Simulation summary

Compound	Symmetry	System	Theory	Remark	Result
tetragonal Nb3V2N5	#139	under biaxial strain of -1% in the (001) plane	DFT (PBEsol)	-	D(E) averaged from about 0.2 eV below to about 0.2 eV above EF 0.656 states/eV per atom; spin polarisation of the electronic states near the Fermi level 19.19 %; maximum spin magnetic moment on a single atom 0.734 μB; ΔE vs. the undeformed cell 4.416 meV atom⁻¹; average in-plane normal stress (+ tensile, − compressive) -7.199 GPa
monoclinic TaVH	#8	under biaxial strain of +1% in the (001) plane	rSCAN	-	D(E) averaged from about 0.2 eV below to about 0.2 eV above EF 0.580 states/eV per atom; average vF 4.722 10⁵ m/s
monoclinic SnMoTe4	#10	-	r2SCAN+rVV10	-	calculated density 6.915 g/cc; mean distance to the closest neighbouring atom 2.763 Å; cell length a 6.246 Å; b-axis lattice constant 3.725 Å; lattice parameter c 7.509 Å; β angle of the conventional unit cell 94.71 degrees
cubic Ce3Ga	#221	P = 2 GPa	DFT-LDA	-	volume per atom 21.8 Å³ per atom
rhombohedral ordered InP0.2Sb0.8	#160	uniaxial strain ∥ [0001]: -2.25%, transverse dimensions constant	DFT (PBE)	-	ΔE vs. the undeformed cell 4.336 meV atom⁻¹; uniaxial stress (tension positive) -1.796 GPa
rhombohedral LaBiFe2O6	#146	under biaxial strain of +2% in the (0001) plane	mBJ	-	maximum spin magnetic moment on a single atom 4.012 μB
ordered W0.5Mo0.5Se2	-	freestanding sheet	DFT (PBEsol)	-	E_vac − E_CBM 3.63 eV
ScNbO4	P-4m2	-	DFT (PBE)	without LO-TO splitting	ω_max(Γ) 635 cm^-1
orthorhombic GaPO4	#62	-	r2SCAN meta-GGA	doubtful: two programs disagree under PBEsol	harmonic mean of the directional hole effective masses 1.861 m_e
trigonal SnHfS4	#164	-	PBE+D3(BJ)	-	formation energy from the elements -1.11 eV per atom
rhombohedral B2NP	#160	-	PBEsol0	-	theoretical lowest direct band-gap energy E_dir 2.964 eV
trigonal LiAg	#156	-	SCAN	-	D(E) averaged from about 0.2 eV below to about 0.2 eV above EF 0.325 states/eV per atom; average vF 10.12 10⁵ m/s